HISS predicts that monoclinic PdPtNi3 (Pm) (remark: doubtful: it includes the strain energy of another functional's geometry) has an energy of mixing from Pt2Ni3 and Pd2Ni3 in the Pm structure of 5.002 meV/atom.

MS1 predicts that monoclinic Pd3PtNi6 (Pm) (remark: doubtful: it includes the strain energy of another functional's geometry) has an energy of mixing from Pt2Ni3 and Pd2Ni3 in the Pm structure of 4.252 meV/atom.